copper diphosphide (space group No. 14), (0 0 1) surface plane, 10.3 Å film by PBE -> vacuum work function 5.30 eV